Simulation summary

gaseous NiHBr⁻ (doublet, anion of: bromohydridonickel) was studied in ωB97X-D3(BJ), where its Ni-H distance equals 1.538 Å, its Ni-Br distance equals 2.331 Å and its Br-Ni-H angle equals 180 degrees.
Within LC-ωPBE-D3(BJ)/SMD//B3LYP-D4 with no outer waters, the ligand-exchange equilibrium [Hf(OH)2(H2O)6]²⁺ + C5H8O2 ⇌ [Hf(C5H7O2)(OH)(H2O)4]²⁺ + 3 H2O in water (ligand, in any protonation state: acetylacetonate) (remark: not checked against measurements, and ωB97M-V/SMD's mean absolute error on binding constants is 8.1 log units) is found to have a log10 of the equilibrium constant at 25 °C of 9.0.
Y-doped tetragonal (P42/nmc) ZrO2 with Y on 6.25% of cation sites and compensating vacancies on 1.56% of O sites (in-plane lattice fixed to the polar phase's (001) plane at -1% biaxial strain, most stable orientation of this phase, one Zr30Y2O63 special quasirandom structure) was studied in r²SCAN+rVV10 (remark: not checked against measurements), where its computed band gap (counting any defect levels) equals 4.53 eV.
Within CCSD(T) with measured sublimation enthalpies and rev-vdW-DF2's formation energy of the solid, the reaction 3 Al(CH3)3(g) + TiI4(g) → Al3Ti(s) + 5/2 C2H6(g) + 4 CH3I(g) is found to have a reaction enthalpy at 298 K of 1.49 eV.
Within CCSD(T)//PBE0-D3(BJ), the gas-phase reaction Li(OtBu) → Li + OtBu (remark: not checked against measurements) is found to have a bond dissociation enthalpy at 298 K of 389.8 kJ/mol.
Within ωB97M-V//ωB97X-D3(BJ), the gas-phase ion-pair dissociation e⁻ + WO2 → WO⁺ + O⁻ + e⁻ (remark: not checked against measurements; spin-contaminated) is found to have a thermochemical threshold energy at 0 K of 13.16 eV.
adsorbed AlI3 on NiAl(110) (mixed Al/Ni termination, Al precoverage 12.8 nm⁻²) (cell cross-section 0.94 nm^2) was studied in rev-vdW-DF2, where its shortest bond from adsorbate Al to surface Al equals 2.78 Å, its shortest bond from adsorbate I to surface Al equals 2.74 Å and its longest Al-I bond length within the adsorbate equals 2.78 Å.
Within PBEsol (partly with r²SCAN force constants) + T-matrix and Boltzmann transport, V on Hf's site in monoclinic HfO2 in P21/c (charge +1, no free-carrier scattering, 1e20 defects/cm³, averaged over directions) (remark: the same calculation in r2SCAN missed its lab check on dopants that give free carriers; the defect's scattering is probably a little low; the host's anharmonic force constants fit less well than usual) is found to have a reduction of the lattice thermal conductivity at 300 K of 14 % and an added thermal resistivity at 300 K of 13 m K/kW.
A C atom (in C12H14Hf; bonded to 3 C and Hf; one of 2 alike) of the adsorbed product of the step O-H* + O-Hf(MeCp)2(OMe)* → (O)2Hf(MeCp)2* + MeOH (earlier: Hf(MeCp)2Me(OMe) binds at O-H and loses Me as CH4) on amorphous SiO2 with 4.1 OH per nm² (coverage 0.69 per nm²) was studied in r²SCAN+rVV10 (remark: one small patch, and a learned potential made the glass; the surface is metastable, as it has a lower form; the product may have lower forms), where its shortest bond length C-C equals 1.41 Å, its longest bond length C-C equals 1.49 Å, its bond length C-Hf equals 2.53 Å and its height above the adsorbate-free surface's top heavy atom equals 0.6 Å.
A Zn atom (bonded to 4 O; 3.92 Å from the defect) at an O vacancy (charge +2; the missing O was bonded to 4 Zn; nearest metals Zn at 2.1 Å, Zn at 2.3 Å, Zn at 2.3 Å, Zn at 2.4 Å and Zn at 2.9 Å) in Ga-Zn-O in the amorphous phase (Ga:Zn at. ratio 1:5) was studied in HSE06 on r²SCAN geometries (remark: such values missed their lab check; a learned potential made the glass; the sign means little, as η is near 1), where its quadrupole coupling C_Q of ⁶⁷Zn equals 15.3 MHz.
An O atom (bonded to 2 In and 1 Zn at 1.98 to 2.10 Å) in low-density non-crystalline InGaZnO4 (mass density 5.53 g/cm³) (sample 7, generated by quenching, no defect introduced) was studied in HSE06 on r²SCAN geometries (remark: such values missed their lab check; a learned potential made the glass), where its quadrupole coupling C_Q of ¹⁷O equals 5.11 MHz.
Within harmonic transition-state theory on RPBE//rev-vdW-DF2, the decomposition of adsorbed SiH2N(C(CH3)(NCH3))(CH3) to adsorbed SiHN(C(CH3)(NCH3))(CH3) and adsorbed H over Cu(111) is found to have a log10 of the forward rate constant in s⁻¹ (200 °C) of 8.0, a log10 of the forward rate constant in s⁻¹ (300 °C) of 8.9, a log10 of the forward rate constant in s⁻¹ (400 °C) of 9.6 and a log10 of the backward rate constant in s⁻¹ (300 °C, per site at unit coverages) of 10.5.